Computed values

According to r2SCAN, the 119Sn Mössbauer spectrum of orthorhombic Ti$_8$IrSn$_2$ [Immm, No. 71] has a Sn IS vs. CaSnO$_3$ or SnO$_2$ of 1.49 mm/s, a tin quadrupole splitting Δ of 0.50 mm/s, a Sn-site V$_{zz}$ of -5.64 ×10²¹ V/m² and a Sn quadrupolar asymmetry parameter η$_Q$ of 0.65. At the r2SCAN level, orthorhombic TaNbIrPt [Pmmm, No. 47] shows a density of states at the Fermi level with spin-orbit coupling of 0.63 per eV per atom and a spin-orbit-corrected cohesive energy E$_{coh}$ of 7.03 eV/atom. At the r2SCAN level, Ca8Si11 [Imm2] shows a perceptual lightness L* of 67, a CIELAB a* (+ red, − green) of 2, a colour coordinate b* of -5 and a C* value in CIELAB color space of 5. At the r2SCAN level, orthorhombic Au$_4$ZnIn [Imma, No. 74] shows an In 5p electron count per atom (filled states) of 2.3 and an E$_F$-referenced center of mass of the occupied In 5p partial DOS of -4.18 eV. According to r2SCAN+U shifted to the HSE06 gap, Ca2CrHfO6 [P21/c] has a refractive index n (λ → ∞) of 2.19, an ε$_∞$ of 4.79, a refractive index n (λ = 589 nm) of 2.36, a long-wavelength birefringence of 0.119, a birefringence (λ = 589 nm) of 0.204 and an E$_{onset}$ (direct absorption, α = 1/μm) of 2.59 eV. At the r2SCAN level, V2Fe2Co2GaAl [P-4m2] shows a logarithmic derivative of the magnetic moment with respect to volume of 2.41 and a bulk modulus of elasticity of 181 GPa. At the r2SCAN level, hexagonal Zr$_4$InGaN$_2$ [P$\bar{6}$m2, No. 187] shows an absorptive part of the interband relative permittivity at 0.5 eV of 34, an absorptive part of the interband relative permittivity at 0.75 eV of 29, an absorptive part of the interband relative permittivity at 1 eV of 29, an absorptive part of the interband relative permittivity at 1.25 eV of 29, an absorptive part of the interband relative permittivity at 1.5 eV of 22 and an absorptive part of the interband relative permittivity at 2 eV of 23. According to r2SCAN shifted to the HSE06 gap with spin–orbit coupling, monoclinic Bi$_2$SbS$_4$I [C2/m, No. 12] has a refractive index n (λ → ∞) of 3.92, an ε$_∞$ of 15.4, a refractive index n (λ = 589 nm) of 4.21, a long-wavelength birefringence of 0.597, a birefringence (λ = 589 nm) of 0.715 and an E$_{onset}$ (direct absorption, α = 1/μm) of 0.88 eV. According to r2SCAN, tetragonal Hf$_2$Pd$_2$Ag [P4/mbm, No. 127] has an elastic stiffness constant C$_{11}$ of 198 GPa, an elastic stiffness constant C$_{12}$ of 109 GPa, an elastic stiffness constant C$_{13}$ of 124 GPa, an elastic stiffness constant C$_{33}$ of 201 GPa, an elastic stiffness constant C$_{44}$ of 51.3 GPa and an elastic stiffness constant C$_{66}$ of 59.3 GPa. According to r2SCAN, tetragonal YScRuIn [P4mm, No. 99] has an Y 4d electron count per atom (filled states) of 2.1, an E$_F$-referenced center of mass of the occupied Y 4d partial DOS of -1.92 eV, a Sc 3d electron count per atom (filled states) of 1.8, an E$_F$-referenced center of mass of the occupied Sc 3d partial DOS of -1.85 eV, a Ru 4d electron count per atom (filled states) of 7.5 and an E$_F$-referenced center of mass of the occupied Ru 4d partial DOS of -1.93 eV. At the r2SCAN+rVV10 level, KAgCeBr6 [P-31c] shows a convex hull distance ΔE$_{hull}$ of 32 meV/atom, a cohesive energy E$_c$ of 3.43 eV/atom and a ρ$_{calc}$ of 4.08 g/cm³. At the r2SCAN+rVV10 level, rhombohedral Rb$_5$Pa$_3$Te$_8$ [R$\bar{3}$m, No. 166] shows a nearest-neighbour Pa–Te distance of 3.13 Å and a nearest-neighbour Rb–Te distance of 3.41 Å. At the r2SCAN level, tetragonal La$_6$PdZn [I4/mmm, No. 139] shows a Zn 3d electron count per atom (filled states) of 9.9 and an E$_F$-referenced center of mass of the occupied Zn 3d partial DOS of -7.26 eV. According to r2SCAN, tetragonal CaLaCuAl$_7$ [P4mm, No. 99] has a reflectance at 450 nm of 63 %, a reflectance at 550 nm of 64 %, a reflectance at 633 nm of 61 % and a reflectance at 650 nm of 60 %. According to r2SCAN+rVV10, monoclinic La$_6$Ge$_2$SbTe$_3$ [C2/m, No. 12] has a Ge-site V$_{zz}$ of 1.10 ×10²¹ V/m², a Ge quadrupolar asymmetry parameter η$_Q$ of 0.04, a Ge quadrupolar coupling constant C$_Q$ (absolute value) of 5.22 MHz, a highest ν$_{NQR}$(Ge) of 0.870 MHz, a Sb-site V$_{zz}$ of 2.29 ×10²¹ V/m² and a Sb quadrupolar asymmetry parameter η$_Q$ of 0.29. At the HSE06 level, K6TcP4 [P63mc] shows a calculated E$_{gap}$ of 0.00 eV. According to r2SCAN, tetragonal RbCuMnS$_2$ [I$\bar{4}$m2, No. 119] has a DOS effective mass m$_d$* of the conduction band of 0.90 mₑ, a 300 K effective density of conduction-band states N$_C$ of 2.1e+19 cm^-3, an energy offset of the next same-spin conduction band of 0.18 eV, a hole effective mass of 1.5 mₑ, a valence band DOS mass of 3.2 mₑ and a N$_v$ at room temperature of 1.5e+20 cm^-3. According to r2SCAN+rVV10, monoclinic C$_{15}$H$_{18}$F$_2$O$_4$ [P2$_1$, No. 4] has a nearest-neighbour H–O distance of 0.98 Å, a nearest-neighbour C–H distance of 1.08 Å, a nearest-neighbour C–F distance of 1.37 Å, a C–C nearest-neighbor distance of 1.39 Å and a nearest-neighbour C–O distance of 1.39 Å. According to r2SCAN, orthorhombic TiCuZn$_6$ [Amm2, No. 38] has a V/N of 14.1 Å³/atom. At the r2SCAN level, tetragonal ZrTa$_2$Ir$_9$ [P4/mmm, No. 123] shows a wavelength of the dip in R(λ) of 700 nm and a dip reflectance of 47 %. According to r2SCAN, tetragonal MgIr$_2$Si$_2$ [I4/mmm, No. 139] has a ρλ along the worst axis of 28.4 ×10⁻¹⁶ Ω m². According to r2SCAN, rhombohedral CaScSe$_2$ [R$\bar{3}$m, No. 166] (remark: metallic, and in good metals electrons carry most of the heat) has an electronic thermal conductivity from the Wiedemann–Franz law at room temperature of 23 W/m-K, a ratio of bulk to shear moduli (K/G) of 1.49, a v$_l$ of 5.40 km s⁻¹, a transverse sound velocity of 3.21 km s⁻¹, a mean sound speed of 3.56 km s⁻¹, a θ$_{Debye}$ of 374 K and a κ$_{min}$ of 0.82 W/m-K. According to r2SCAN+rVV10 shifted to the HSE06 gap, monoclinic C$_7$H$_2$Cl$_3$N [P2$_1$/c, No. 14] has an E$_{onset}$ (direct absorption, α = 1/μm) of 4.34 eV, a calculated onset–gap separation (E$_{onset}$ − E$_{gap}$) of 0.02 eV, an E$_{onset}$ (direct absorption, α = 10/μm) of 4.40 eV, a direct optical absorption coefficient α at λ = 589 nm of 0.00 per μm and a theoretical maximum power conversion efficiency of a 0.5 μm thick solar cell from direct absorption of 0.0 %. At the r2SCAN shifted to the HSE06 gap level, monoclinic DyMoO$_4$Cl [C2/m, No. 12] shows a refractive index n (λ → ∞) of 1.96, an ε$_∞$ of 3.82, a refractive index n (λ = 589 nm) of 2.00, a long-wavelength birefringence of 0.122, a birefringence (λ = 589 nm) of 0.134 and an Abbe's number of 28.